Task: estimate the r2SCAN+rVV10 result for InGeF3 (P21/m).
Answer: shortest Ge–F distance 1.83 Å and shortest In–F distance 2.59 Å

Q: What does r2SCAN+U give for Ca3GdTi4O12 (Pm)?
A: The shortest Ti–O distance is 1.95 Å, the shortest Gd–O distance is 2.31 Å and the shortest Ca–O distance is 2.33 Å.

Task: estimate the DFT-r2SCAN result for Ni₂Cu₃Al (Cmmm, #65).
Answer: shortest Ni–Al distance 2.47 Å, shortest Ni–Cu distance 2.47 Å and smallest copper–copper separation d_min 2.50 Å

Task: estimate the r2SCAN+rVV10 result for KCuPaSe4 (P21/m).
Answer: shortest Cu–Se distance 2.34 Å, shortest Pa–Se distance 2.71 Å and shortest K–Se distance 3.25 Å